First-principles data

[r2SCAN meta-GGA] trigonal Li3PrBi2 (P-3m1): intensity reflection coefficient at 450 nm = 43 %, intensity reflection coefficient at 550 nm = 38 %, intensity reflection coefficient at 633 nm = 44 %, intensity reflection coefficient at 650 nm = 45 %
[r2SCAN meta-GGA] monoclinic La5B2O2N4 (C2/m): intensity reflection coefficient at 450 nm = 17 %, intensity reflection coefficient at 550 nm = 12 %, intensity reflection coefficient at 633 nm = 20 %, intensity reflection coefficient at 650 nm = 23 %
[r²SCAN+rVV10] monoclinic In5Sn2Bi5 (C2/m): intensity reflection coefficient at 450 nm = 77 %, intensity reflection coefficient at 550 nm = 78 %, intensity reflection coefficient at 633 nm = 80 %, intensity reflection coefficient at 650 nm = 80 %
[r2SCAN meta-GGA] orthorhombic SrYGa3 (Cmcm): intensity reflection coefficient at 450 nm = 41 %, intensity reflection coefficient at 550 nm = 51 %, intensity reflection coefficient at 633 nm = 51 %, intensity reflection coefficient at 650 nm = 50 %